Crystal	Symmetry	expt.	Theory	Result
Cs2Sb	Pnma	-	HSE06+D3	formation energy -0.6 eV/atom
rutile NiF2	P42/mnm	a = 4.65, c = 3.083 Å (rutile)	r2SCAN	lattice constant a 4.653 Å; lattice constant c 3.064 Å